HfSnO4 (P-4m2)
functional: DFT-PBE
average electron effective mass: 0.30 mₑ